First-principles data

According to r2SCAN meta-GGA, a slab cut parallel to the (11-20) plane of CoPt (around 8 Å thick, {110} surface in the parent cubic setting, substitutional Ir on the outermost Co sites) has a density of states within about 0.2 eV of the Fermi level of 0.908 states/eV per atom, a spin polarisation near the Fermi level of -32.95 % and a largest spin moment on one atom of 2.127 μB.
At the GGA-PBEsol level, orthorhombic CoFe(100) surface (space group Cmmm) (thickness t = 4.2 Å) shows a density of states within about 0.2 eV of the Fermi level of 1.482 states/eV per atom, a spin polarisation near the Fermi level of -69.47 % and a largest spin moment on one atom of 2.932 μB.